Simulation summary

| Crystal | Symmetry | Case | Functional | Remark | Result |
|---|---|---|---|---|---|
| tetragonal Al$_4$N$_2$AsSb | P$\bar{4}$m2, no. 115 | - | DFT (PBEsol) | - | optical extinction coefficient at a wavelength of 589 nm 1.236; refractive index at a wavelength of 193 nm 1.747; optical extinction coefficient at a wavelength of 193 nm 2.217 |
| monoclinic GaSb$_3$S$_3$Te$_3$ | Pm, no. 6 | -1.5% [010] uniaxial strain | rev-vdW-DF2 | doubtful | optical extinction coefficient at a wavelength of 589 nm 3.790 |
| In4Al2Sb3As3 | P-4m2 | -1.2% biaxial strain in the (001) plane | HSE06 hybrid DFT | doubtful | optical extinction coefficient at a wavelength of 589 nm 0.554 |
| orthorhombic TaTi$_2$C | Cmmm, no. 65 | - | r2SCAN meta-GGA | doubtful: two programs disagree under PBEsol | optical extinction coefficient at a wavelength of 589 nm 2.964 |
| cubic Sr$_2$HgGe | Fm$\bar{3}$m, no. 225 | - | r2SCAN meta-GGA | doubtful | optical extinction coefficient at a wavelength of 589 nm 3.510; optical extinction coefficient at a wavelength of 193 nm 1.827 |
| cubic Cr$_7$Sn | Pm$\bar{3}$, no. 200 | - | r2SCAN meta-GGA | doubtful: two programs disagree under PBEsol | optical extinction coefficient at a wavelength of 589 nm 4.364 |
| cubic MoIr | Pm$\bar{3}$m, no. 221 | - | r2SCAN meta-GGA | doubtful: two programs disagree under PBEsol | optical extinction coefficient at a wavelength of 589 nm 3.968; optical extinction coefficient at a wavelength of 193 nm 2.596 |
| orthorhombic MgHg$_3$Se$_3$Te | Pmm2, no. 25 | - | r2SCAN meta-GGA | doubtful: two programs disagree under PBEsol | optical extinction coefficient at a wavelength of 589 nm 1.818 |
| monoclinic HfTa$_4$C$_3$N | Cm, no. 8 | - | r2SCAN meta-GGA | doubtful: two programs disagree under PBEsol | optical extinction coefficient at a wavelength of 589 nm 3.706; optical extinction coefficient at a wavelength of 193 nm 1.825 |
| orthorhombic In$_4$AlP$_4$Sb | Imm2, no. 44 | at p = 1 GPa | r2SCAN meta-GGA | doubtful | optical extinction coefficient at a wavelength of 589 nm 0.311 |
| orthorhombic CdHg$_3$MgSe$_5$ | Imm2, no. 44 | at p = 3 GPa | HSE06 hybrid DFT | doubtful | optical extinction coefficient at a wavelength of 589 nm 0.448 |
| orthorhombic ordered Si$_{0.5}$Ge$_{0.375}$Sn$_{0.125}$ | Cmm2, no. 35 | - | r2SCAN meta-GGA | doubtful | optical extinction coefficient at a wavelength of 589 nm 0.744 |
| orthorhombic titanium(IV) selenide (TiSe$_2$) | Pbcn, no. 60 | in the unit cell of PbSe$_2$ | HSE06 hybrid DFT | doubtful | optical extinction coefficient at a wavelength of 589 nm 1.799 |
| As4Se2S3 | C2/c | - | HSE06+D3(BJ) | doubtful | optical extinction coefficient at a wavelength of 589 nm 0.191 |
| orthorhombic InGa$_3$PSb$_3$ | Amm2, no. 38 | -1.5% isotropic strain within the (100) plane | DFT (PBEsol) | doubtful | optical extinction coefficient at a wavelength of 589 nm 1.617 |
| tetragonal tantalum monophosphide (TaP) | I4$_1$md, no. 109 | -1.5% isotropic strain within the (100) plane | r2SCAN meta-GGA | doubtful: two programs disagree under PBEsol | optical extinction coefficient at a wavelength of 589 nm 2.261 |